First-principles data

Pd2La2Se (R-3m)
functional: r2SCAN+rVV10
mean Bader basin volume (La): 22.5 Å³
mean Bader basin volume (Pd): 24.2 Å³
mean Bader basin volume (Se): 35.3 Å³

Sn3FeY (Cmmm)
functional: r2SCAN
resistivity times mean free path along worst axis: 79.1 ×10⁻¹⁶ Ω m²

PuTlSiS4 (P-1)
functional: r2SCAN+rVV10
hole mass (at 2° from the normal to the ac plane): 11 m_e
hole mass (at 4° from a): 39 m_e

NiFeLa2Si4 (Amm2)
functional: r2SCAN
mean Bader charge (La): 1.45 e
mean Bader charge (Fe): -0.17 e
mean Bader charge (Ni): -0.53 e
mean Bader charge (Si): -0.55 e